Simulation summary

Crystal & Case & Method & Remark & Energy relative to the bulk rutile (P42/mnm) phase and free H2O at 0 K [meV per cation] \\
\hline
a free-standing (101) film of 6 cation layers cut from rutile (P42/mnm) GeO2 & 2×1 cell, with 5 H2O taken up on each face per 46 Å² cell & r2SCAN on r2SCAN+rVV10 geometries & not checked against measurements & -151.6 \\
free-standing rutile (P42/mnm) TiO$_2$(110) slab with 4 cation layers & cell: 2×1, cell area: 38 Å², H$_2$O uptake: 5 per face per cell & r2SCAN on r2SCAN+rVV10 geometries & not checked against measurements; these methods wrongly put other TiO2 phases below rutile & -270.4 \\